First-principles data

[rev-vdW-DF2] clean Ru(0001), ordered monolayer of the alkyne C8H6 (R-C≡CH → RCC* + ½ H2, R = phenyl), 4.54 molecules per nm², 2 per cell: number of adsorbate–surface bonds averaged over the molecules = 6 per molecule, mean bonding distance between carbon in the molecule and ruthenium in the surface = 2.17 Å
[rev-vdW-DF2] AlCl2 adsorbed on W(110) (remark: a pose with a barely broken bond is lower; some starts fell apart, so it may be short-lived): net QTAIM charge on the adsorbate = -0.11 e, work function change upon adsorption at one adsorbate per 1.14 nm² = -0.19 eV, largest harmonic frequency of the adsorbed species = 387 cm^-1
[PBE0-D3(BJ)//ωB97X-D3(BJ)] oxidative addition reaction RhH(CO)3 + SiH2Cl2 → RhH2(SiHCl2)(CO)3 in the gas phase (remark: the same calculation in ωB97M-V missed its lab check on transition metals' reaction enthalpies): enthalpy change from reactants to products at 298 K = -73.7 kJ mol⁻¹
[HSE06-D3(BJ)//r²SCAN+rVV10] pristine NiO(100) surface, reaction NiCl2(NMe3)* + NMe3(g) → NiCl2(NMe3)2* at a top Ni atom (originally bonded to 5 O), 1.38 nm² cell (remark: not checked against measurements): reaction energy of the ligand's uptake = -0.30 eV
[DFT-r2SCAN] non-polar orthorhombic HfO2 (space group Pbcn) doped with 9.38 cat.% Zn and charge-balanced by oxygen vacancies on 4.69% of oxygen sites, stress-free, one quasi-random Hf29Zn3O61 cell (remark: not checked against measurements): shortest axis of the pseudocubic unit cell = 4.905 Å, intermediate edge length of the pseudocubic cell = 5.223 Å, maximum pseudocubic lattice parameter = 5.729 Å
[r²SCAN+rVV10] ZrO2:Ti (Pca2₁, Ti on 6.25% of cation sites), (001) film at +3% biaxial strain, one quasi-random Zr30Ti2O64 cell: density ρ = 5.690 g/cm^3, effective frequency of the polar lattice vibrations = 266 cm^-1
[r²SCAN + T-matrix and Boltzmann transport] zincblende gallium monophosphide, O_i, neutral (remark: this method missed its lab check; rough, as an atom is too loosely held to be harmonic): kL (300 K, defect conc. 1e17 cm⁻³) = 104 W m⁻¹ K⁻¹, lattice thermal conductivity (LTC) with 1 × 10^18 defects/cm^3 at T = 300 K = 102 W m⁻¹ K⁻¹, lattice thermal conductivity κl (300 K, 1e19 defects/cm³) = 91.3 W m⁻¹ K⁻¹, kph (300 K, defect conc. 1e20 cm⁻³) = 54.4 W m⁻¹ K⁻¹, lattice thermal conductivity at 300 K for a defect concentration of 1 × 10²¹ cm⁻³ = 22.2 W m⁻¹ K⁻¹
[LAK on r²SCAN geometries] amorphous phase of In-Ga-Zn-O with 3:1:2 cation stoichiometry, O atom (bonded to 4 In; 3.34 Å from the defect) at an O vacancy holding one H (charge -1; as H on metal; the missing O was bonded to 3 In and 1 Zn; nearest metals Zn at 1.7 Å, In at 2.1 Å, In at 2.4 Å, In at 2.5 Å and In at 3.5 Å) (remark: such values missed their lab check; a learned potential made the glass; it may ionize in a larger cell; metals trap two of the electrons, and in HSE06 such forms are almost never as stable as charge +1): oxygen-17 quadrupolar coupling C_Q = -1.58 MHz
[r²SCAN ΔSCF on r²SCAN+rVV10 geometries] bare Si(100) in the p(2×2) buckled-dimer reconstruction, Cl atom (bonded to In) of intact adsorbed InCl3, coverage 0.85 per nm² (remark: not checked against measurements; partly dissociated, with a bond stretched by over 18%; at best metastable, as a reacted form is lower): Cl 2p3/2 initial-state shift vs. In-bound Cl in InCl3(g) = -1.15 eV
[CCSD(T)//ωB97X-D3(BJ)] gas-phase electron-impact dissociative ionization FeI(CO) + e⁻ → I⁺ + Fe(CO) + 2e⁻ (remark: not checked against measurements; includes a large, rough spin-orbit shift; a ground state's spin is unsure): thermodynamic threshold energy at 0 K = 13.97 eV
[RPBE//r²SCAN+rVV10] dried amorphous SiO2, with strained, exposed Si and 1.4 free OH per nm², reaction O-H* + SiMe3(NMe2) → O-SiMe3* + HNMe2 (first ligand exchange), 1.45 nm² cell (remark: not checked against measurements; a more strongly bound state lies off this path; one patch of a glass that a learned potential made): adsorption energy before reaction (negative if bound) = 0.21 eV
[rev-vdW-DF2//r²SCAN+rVV10] 4-methylamino-3-penten-2-one adsorbed on hydroxylated α-Al2O3(0001), with 15.3 bridging OH per nm², coverage 0.73 per nm², intact (remark: not checked against measurements): E_slab+ads − E_slab − E_ads,free = -0.89 eV